When Co at the (112̄1)[11̄00] symmetric tilt boundary in hexagonal close-packed Ru (substituting for Ru, 4.77 solute atoms per nm²) is calculated with LDA + Landauer transport (remark: the same calculation in r2SCAN missed its lab check on pure metals' clean boundaries; what a magnetic solute adds depends strongly on the functional; the functionals differ on the solute's moment; may not be converged; its magnetic state is unsure), the solute contribution to the specific grain boundary resistance is 0.035 fΩ m², the RA product is 0.430 fΩ m², the average electron reflection coefficient is 40.3 % and the conductance per area from the Landauer formula is 0.9379 ×10¹⁵ S/m².

When Ta at the Σ5 (210)[001] symmetric tilt grain boundary in fcc Rh (substituting for Rh, 1.24 solute atoms per nm²) is calculated with PBEsol + Landauer transport (remark: the same calculation in r2SCAN missed its lab check on pure metals' clean boundaries; may not be converged), the solute contribution to the specific grain boundary resistance is 0.058 fΩ m², the RA product is 0.376 fΩ m², the average electron reflection coefficient is 46.8 % and the conductance per area from the Landauer formula is 1.246 ×10¹⁵ S/m².

We ran PBEsol + Landauer transport on the Ni impurity in a Σ3 [11̄0](112) symmetric tilt boundary of FCC Cu (substituting for Cu, 1.6 solute atoms per nm²) (remark: the same calculation in r2SCAN missed its lab check on pure metals' clean boundaries; the solute hardly binds there; the solute's site lies off the boundary plane; may not be converged) and found that its solute contribution to the specific grain boundary resistance is 0.017 fΩ m², its RA product is 0.121 fΩ m², its average electron reflection coefficient is 12.0 % and its conductance per area from the Landauer formula is 0.9927 ×10¹⁵ S/m².

When B at the Σ9 (221)[1-10] symmetric tilt grain boundary in fcc Ir (interstitial, 2.25 solute atoms per nm²) is calculated with LAK + Landauer transport (remark: the same calculation in r2SCAN missed its lab check on pure metals' clean boundaries; may not be converged), the solute contribution to the specific grain boundary resistance is 0.037 fΩ m², the RA product is 0.711 fΩ m², the average electron reflection coefficient is 57.8 % and the conductance per area from the Landauer formula is 0.8128 ×10¹⁵ S/m².

When phosphorus incorporated on the nickel sublattice at the Σ5 (210) symmetric tilt grain boundary about [001] in CsCl-type NiAl (5.45 solute atoms per nm²) is calculated with LAK + Landauer transport (remark: the same calculation in r2SCAN missed its lab check on pure metals' clean boundaries; the solute changed the boundary's structure; may not be converged), the solute contribution to the specific grain boundary resistance is 0.919 fΩ m², the RA product is 1.77 fΩ m², the average electron reflection coefficient is 64.2 % and the conductance per area from the Landauer formula is 0.3628 ×10¹⁵ S/m².

When S substituting for Al at the Σ9 (221)[1-10] symmetric tilt grain boundary in CsCl-type RuAl (3.75 solute atoms per nm²) is calculated with r²SCAN + Landauer transport (remark: this method missed its lab check on pure metals' clean boundaries; the solute changed the boundary's structure; may not be converged), the solute contribution to the specific grain boundary resistance is 0.378 fΩ m², the RA product is 1.23 fΩ m², the average electron reflection coefficient is 62.9 % and the conductance per area from the Landauer formula is 0.5117 ×10¹⁵ S/m².

When a (101) twin boundary containing interstitial F atoms in TiSi₂ (Strukturbericht C54) (2.49 solute atoms per nm², with a the shortest axis and c the longest) is calculated with PBEsol + Landauer transport (remark: the same calculation in r2SCAN missed its lab check on pure metals' clean boundaries; may not be converged), the solute contribution to the specific grain boundary resistance is 0.551 fΩ m², the RA product is 1.52 fΩ m², the average electron reflection coefficient is 49.5 % and the conductance per area from the Landauer formula is 0.3251 ×10¹⁵ S/m².

When the bcc W Σ5 (310)[001] symmetrical tilt grain boundary containing F (interstitial, 3.15 solute atoms per nm²) is calculated with LAK + Landauer transport (remark: the same calculation in r2SCAN missed its lab check on pure metals' clean boundaries; may not be converged), the solute contribution to the specific grain boundary resistance is 0.32 fΩ m², the RA product is 1.61 fΩ m², the average electron reflection coefficient is 55.2 % and the conductance per area from the Landauer formula is 0.3436 ×10¹⁵ S/m².

We ran PBEsol + Landauer transport on Mg at the Σ5 (310)[001] symmetric tilt grain boundary in bcc Mo (substituting for Mo, 1.27 solute atoms per nm²) (remark: the same calculation in r2SCAN missed its lab check on pure metals' clean boundaries; may not be converged) and found that its solute contribution to the specific grain boundary resistance is 0.179 fΩ m², its RA product is 0.816 fΩ m², its average electron reflection coefficient is 50.8 % and its conductance per area from the Landauer formula is 0.6226 ×10¹⁵ S/m².

When Al substituting for Cu at the asymmetric 37° grain boundary (-4 -3 5)/(-1 0 1) in θ-CuAl2 (lowest arrangement found, 3.47 antisite atoms per nm²) is calculated with r²SCAN + Landauer transport (remark: this method missed its lab check on pure metals' clean boundaries; includes any change in the boundary's own structure), the solute contribution to the specific grain boundary resistance is -0.065 fΩ m².

We ran LAK + Landauer transport on (011)-twinned MnP-type NiSi with Ni replaced by P at the twin boundary (3.01 solute atoms per nm²) (remark: the same calculation in r2SCAN missed its lab check on pure metals' clean boundaries; the solute changed the boundary's structure; may not be converged) and found that its solute contribution to the specific grain boundary resistance is 0.37 fΩ m², its RA product is 2.26 fΩ m², its average electron reflection coefficient is 55.8 % and its conductance per area from the Landauer formula is 0.2471 ×10¹⁵ S/m².

We ran PBEsol + Landauer transport on Ti at the Σ11 (113)[11̄0] symmetric tilt grain boundary in fcc Al (substituting for Al, 1.08 solute atoms per nm²) (remark: the same calculation in r2SCAN missed its lab check on pure metals' clean boundaries; may not be converged) and found that its solute contribution to the specific grain boundary resistance is 0.1 fΩ m², its RA product is 0.390 fΩ m², its average electron reflection coefficient is 37.2 % and its conductance per area from the Landauer formula is 0.9526 ×10¹⁵ S/m².